Computed values

At the HSE level, MnFe3Co3 [Fmm2] (+1.2% uniaxial strain parallel to [010]) shows a net spin moment of 2.6 μB/atom.
At the PET-OMat-S (machine-learned potential) level, ZrNbGa4 [P6/mmm] shows an average volume per atom of 17 Å3/atom.
At the HSE level, CdZn4O5 [I4/mmm] shows a calculated electronic band gap of 1.5 eV.
At the r²SCAN-L level, CrPt5P [P4/mmm] (non-spin-polarized) (remark: doubtful: it includes the strain energy of another functional's geometry) shows an energy difference ΔE relative to the ferromagnetically initialised solution of 1264 meV per Cr atom.
At the GGA-PBEsol level, SrTl2P2 [P63/mmc] shows a Voigt–Reuss–Hill shear modulus of 28.91 GPa, a Hill Young's modulus E_H of 72.15 GPa, a single-crystal elastic constant C11 of 89.76 GPa, a single-crystal elastic constant C12 of 25.54 GPa, a single-crystal elastic constant C13 of 27.98 GPa and a single-crystal elastic constant C33 of 86.26 GPa.
At the HSE level, ordered Cr3Sn0.5Si0.5 [R-3] shows a calculated electronic band gap of 0.0 eV.
At the GGA-PBEsol level, SrCu2O4 [I41/a] (remark: doubtful) shows a direction-averaged hole mass m_h (harmonic mean) of 6.876 m0.
According to r²SCAN, Rb2NiF5 [P4/mmm] (alternating spin-up and spin-down (001) planes) has a net spin moment of 0.0 μB/atom.
According to GGA-PBEsol, MnNi7 [P-6m2] has an average volume per atom of 11 Å3/atom.
According to r²SCAN+rVV10, monoclinic benzene (C6H6) (under an applied pressure of 4 GPa) (remark: doubtful) has a direction-averaged hole mass m_h (harmonic mean) of 1.876 m0.
At the GGA-PBEsol level, NaPuCO5 [P63/mmc] shows a density ρ of 5.883 g/cm³, a nearest-neighbor distance averaged over all atoms of 1.672 angstrom, a unit-cell edge length a of 5.016 angstrom, a cell length c of 9.301 angstrom and a ⟨d⟩ from the Na site to its 12 NNs of 2.886 angstrom.
According to SCAN+rVV10, carbon dioxide (CO2) [Pbcn] (remark: doubtful) has a direction-averaged hole mass m_h (harmonic mean) of 3.668 m0.
According to DFT-LDA, Co8Sn [I4/mmm] (spin-polarized, FM) has a net spin moment of 1.2 μB/atom.
At the HSE level, Mo2Ga2C [P63/mmc] (remark: doubtful: it includes the strain energy of another functional's geometry) shows an E_f of -0.2 eV atom⁻¹.
According to r²SCAN, ordered Cu3Si0.5Ge0.5 [Pmm2] has a unit-cell edge length a of 4.126 angstrom, a cell length b of 5.206 angstrom, a cell length c of 4.479 angstrom, a density ρ of 8.319 g/cm³, a nearest-neighbor distance averaged over all atoms of 2.531 angstrom and a shortest center-to-vertex distance in the Si coordination polyhedron of 2.520 angstrom.
At the HSE level, Zn2HgSSe2 [Cmc21] shows an E_f of -0.7 eV atom⁻¹.
According to HSE, InAl5NSb5 [P3m1] has a calculated electronic band gap of 0.0 eV.
At the PET-OMat-S (machine-learned potential) level, CaMg3Hf4Co6 [Pm] shows an E_f of 0.0 eV atom⁻¹.
At the v2-sregTM level, In4N2PAs [Amm2] shows a calculated electronic band gap of 0.0 eV.
According to GGA-PBEsol, Zr7Mo [P4/mmm] has an average volume per atom of 21 Å3/atom.
At the GGA-PBEsol level, IrPtNi2Al4 [R-3m] shows an electronic density of states near the Fermi level (within about 0.2 eV) of 0.407 states/eV per atom, a Voigt–Reuss–Hill shear modulus of 57.54 GPa, a Hill Young's modulus E_H of 157.2 GPa, a single-crystal elastic constant C11 of 316.2 GPa, a single-crystal elastic constant C12 of 152.2 GPa and a single-crystal elastic constant C13 of 121.4 GPa.
At the r²SCAN level, Na2SiS3 [Cmc21] shows an average volume per atom of 24 Å3/atom.
According to DFT-LDA, KYNb2O6 [I-42m] has an electronic density of states near the Fermi level (within about 0.2 eV) of 0.366 states/eV per atom.
According to GGA-PBEsol, Sr2Fe2OSe2F2 [I4/mmm] (no spin) has an average volume per atom of 15 Å3/atom.
At the GGA-PBEsol level, Zr2B3 [Cmcm] shows an average volume per atom of 11 Å3/atom.
According to DFT-LDA, GeSi7 [R-3m] (+0.8% biaxial strain in the (0001) plane) has an average volume per atom of 22 Å3/atom.
In experiments on Al2S3 (hexagonal, P63mc), the density is 2.37 g/cm³. At the HSE level, dialuminum trisulfide (Al2S3) [I41md] shows a density ρ of 2.074 g/cm³, a nearest-neighbor distance averaged over all atoms of 2.227 angstrom, a unit-cell edge length a of 6.733 angstrom, a cell length c of 10.61 angstrom and an avg. 1NN shell distance (S site) of 2.270 angstrom.
At the WC level, SrOsF6 [R-3] (on the lattice of BaOsF6) shows a largest local magnetic moment (spin contribution) of 1.449 μB.
According to GGA-PBEsol, InLiO2 [P63/mmc] (keeping the YLiO2 lattice) has an electron band mass of 0.30 m0.
According to GGA-PBEsol, FeRh4AgGa2 [P4/mmm] has an average volume per atom of 14 Å3/atom.
According to DFT-LDA, alpha-plumbous oxide (-1% uniaxial strain parallel to [110]) has an energy relative to the unstrained structure of 0.847 meV atom⁻¹ and a σ (uniaxial, tension positive) of -1.434 GPa.
According to HSE, RbNa5As2 [Immm] (+1% biaxial strain in the (010) plane, other dimensions held) has a calculated electronic band gap of 0.4 eV.